Calculated properties

Within DFT-r2SCAN, PbYCuS3 (space group Pnma) is found to have a magnitude of C_Q(Cu) of 8.09 MHz and a highest NQR transition frequency for Cu of 4.09 MHz.
rhombohedral intermetallic HfFeCo2 (space group R-3m, rhombohedral) was studied in DFT-r2SCAN, where its N_5d(E_F) of Hf in states/(eV·Hf atom) equals 0.74, its N_3d(E_F) of Fe in states/(eV·Fe atom) equals 0.58 and its N_3d(E_F) of Co in states/(eV·Co atom) equals 0.85.
Within DFT-r2SCAN, orthorhombic thallium cobalt neptunium sulfide (TlCoNpS3) (space group Cmcm, orthorhombic) is found to have a CBM effective mass of 3.60 m_e.
Within r2SCAN+rVV10, Ce4PSe3 (space group Cmmm) is found to have a formation energy of -2.08 eV/atom.
Within DFT-r2SCAN, monoclinic sodium neptunium vanadium sulfide (Na2Np2VS6) (space group C2/m, monoclinic) is found to have an energy above the convex hull of 50 meV per atom, a cohesive energy per atom of 4.71 eV/atom, a mass per unit volume of 4.89 g/cm3 and a DFT+SOC formation energy of -1.682 eV/atom.
trigonal lithium thallium indium chloride (LiTlInCl6) (space group P312, trigonal) was studied in r2SCAN+rVV10, where its net spin moment equals 0.00 μB per atom.
Gadolinium-155 Mössbauer spectra of hexagonal gadolinium zinc nitride (GdZn3N3) (space group P63/mmc, hexagonal) was studied in DFT-r2SCAN, where its Gd isomer shift relative to the SmPd3 source equals 0.43 mm/s, its quadrupolar coupling constant at the Gd nucleus equals 0.05 mm/s, its V_zz(Gd) equals 0.118 ×10²¹ V/m² and its η_Q(Gd) equals 0.11.
orthorhombic intermetallic SrCu5In2 (space group Immm, orthorhombic) was studied in DFT-r2SCAN, where its Fermi-level density of states equals 0.34 per eV per atom.
tetragonal intermetallic SrRhPtGa2 (space group I-4m2, tetragonal) was studied in DFT-r2SCAN, where its average QTAIM atomic volume of Sr equals 18.1 Å3, its average QTAIM atomic volume of Rh equals 20.7 Å3, its average QTAIM atomic volume of Pt equals 24.0 Å3 and its average QTAIM atomic volume of Ga equals 17.0 Å3.
Within r2SCAN+rVV10 shifted to the HSE06 gap, orthorhombic BeC4O4·4H2O (space group Cmcm, orthorhombic) is found to have a long-wavelength refractive index of 1.57, an optical dielectric constant of 2.47, a n(589 nm) of 1.59, a double refraction at long wavelengths of 0.301, a Δn(589 nm) of 0.329 and a reciprocal dispersive power of 35.
Within DFT-r2SCAN, Ca2Mn2P2N (space group C2/m) is found to have a C46 of 0.0 GPa.
quadruple perovskite Cu3CdFe4O12 was studied in r2SCAN+U, where its total solar absorptance of an opaque surface equals 68 %, its luminous transmittance of a 10 nm thick film equals 57 % and its ⟨ε_2^inter⟩ (800–2500 nm) equals 9.4.